Simulation summary

Compound & Space group & System & Method & Remark & Result & expt. \\
\hline
andalusite (Al₂SiO₅) & - & - & r2SCAN+D4 & - & formation energy per atom -3.24 eV per atom & formation enthalpy -2590 kJ/mol (andalusite, 298 K, assessed for consistency with phase equilibria) \\
Cu₂SiSeTe₂ & Cmc2₁ & - & r²SCAN & - & a 12.33 angstrom; unit cell dimension b 7.022 angstrom; unit-cell parameter c 6.695 angstrom; volumetric mass density 5.608 g/cc; mean distance to the closest neighbouring atom 2.431 angstrom; average nearest-neighbor distance around Si (CN = 4) 2.458 angstrom & - \\
LaYPS & R3m & Te atom occupying a S lattice site (TeS), substitution level 1/7 & r2SCAN+SOC & - & density of states within about 0.4 eV of the Fermi energy 0.352 states/eV per atom & - \\
Cs₂MgFeH₆ (cesium magnesium iron hydride) & P-3m1 & - & r²SCAN & - & formation energy per atom -0.30 eV per atom & - \\
intermetallic Ti₅In₄Ga & P4/mmm & (110) face, thickness t = 4.1 Å & HSE06 & - & vacuum work function 4.29 eV & - \\
intermetallic CaCuSn & P-62m & (10-10) face, thickness t = 12.7 Å & optB88-vdW & doubtful: it includes the strain energy of another functional's geometry & surface formation energy 1.13 J/m² & - \\
intermetallic V₅Ir & Cmmm & (010) face, thickness t = 18.7 Å & LDA & - & density of states within about 0.2 eV of the Fermi energy 0.999 states/eV per atom & - \\
intermetallic Hf₂CoAl₈ & P4/mmm & neutral Al vacancy defect (VAl) (site 1 of 3), supercell of 33 atoms & HSE12 & - & density of states within about 0.4 eV of the Fermi energy 0.248 states/eV per atom & - \\
intermetallic TaMnCo₂ & Fm-3m & (110) face, thickness t = 6.2 Å & PBEsol+DMFT & - & largest paramagnetic-state d-shell local moment at long times 3.792 Bohr magnetons; maximum instantaneous local moment of a d shell 3.905 Bohr magnetons & - \\
intermetallic BaNi₂Ga₂ & I4/mmm & (100) face, thickness t = 10.4 Å & PBEsol & - & surface formation energy 0.95 J/m² & - \\
CdIn₂SnP₄ (cadmium indium tin phosphide) & I-42m & - & PBEsol & - & conduction-band effective mass 0.04 mₑ & - \\
NiWO₄ (nickel tungsten oxide) & P2/c & Cu atom occupying a Ni lattice site (CuNi), substitution level 1/4 & PBEsol & - & a 4.542 angstrom; unit cell dimension b 5.625 angstrom; unit-cell parameter c 4.913 angstrom; mean dopant-site bond length (CN = 6) 2.058 angstrom; change in average atomic volume 0.331 % & - \\
Cd2HgZn2Se5 & R3m & - & PBEsol & doubtful: the gap is so narrow that the bands may be crossed or inverted & theoretical minimum direct energy gap 0.116 eV & - \\
ScCoNiGa & F-43m & Mn substituting for Sc, 1 in 8 & r²SCAN & - & density of states within about 0.4 eV of the Fermi energy 0.311 states/eV per atom; degree of spin polarisation around E_F 55.21 %; total magnetization of the cell 12.3 Bohr magnetons; largest atomic spin magnetic moment 3.348 Bohr magnetons & - \\
Pd3Se2 & R32 & - & PBEsol & - & elastic modulus C33 162.8 GPa; elastic modulus C44 36.60 GPa; Hill-averaged Poisson ratio 0.354; longitudinal acoustic velocity (polycrystalline average) 4.236 km s⁻¹; transverse elastic wave velocity in the polycrystal 2.015 km s⁻¹; elastic Debye temperature θ_D 255.9 K & - \\
intermetallic Sc₃CoAl₅ & Amm2 & Ir atom occupying a Co lattice site (IrCo), substitution level 1/4 & r²SCAN & - & density of states within about 0.4 eV of the Fermi energy 0.477 states/eV per atom & - \\
PdAuSn6Sb2 & C2 & (100) surface, 11.6 Å film & MGGAC & doubtful: the cells may differ in a second way, such as a distortion that only some of them made, so their differences needn't come from the stated change & vacuum work function 4.43 eV & - \\
AgCu4 & C2/m & (001) surface, 12.4 Å film & r2SCAN+D3(BJ)-ATM & - & vacuum work function 4.28 eV & - \\
CrPd2O6 & C2/m & sheet, 3 layers & rVV10 & - & largest atomic spin magnetic moment 1.787 Bohr magnetons & - \\
MoVSe₂Te₂ & P-6m2 & Ta atom occupying a vanadium lattice site (Ta_V), substitution level 1/4 & LDA & - & density of states within about 0.4 eV of the Fermi energy 0.526 states/eV per atom; degree of spin polarisation around E_F -14.98 %; total magnetization of the cell 3.059 Bohr magnetons; largest atomic spin magnetic moment 1.038 Bohr magnetons & - \\
Cs₂TlCl₅ (cesium thallium chloride) & I4mm & (100) face, thickness t = 19.3 Å & PBEsol & - & IP 7.21 eV & - \\
Ru2Pd2SbAs & P-4m2 & - & HSE06 & - & transverse elastic wave velocity in the polycrystal 2.458 km s⁻¹; elastic Debye temperature θ_D 320.9 K & - \\
HfS₃ (hafnium sulfide) & P2₁/m & Co atom occupying a Hf lattice site (CoHf), substitution level 1/8 & CAM-B3LYP & doubtful & theoretical largest gap near E_F 2.656 eV & undoped HfS3 (ZrSe3 type, P21/m): optical gap 2.8 eV (optical absorption) \\
theta-Al₂O₃ & - & As atom occupying an O lattice site (AsO) (site 1 of 3), substitution level 1/36 & r2SCAN+rVV10 & doubtful: the cell isn't fully relaxed & total magnetization of the cell 1 Bohr magnetons; largest atomic spin magnetic moment 0.334 Bohr magnetons & - \\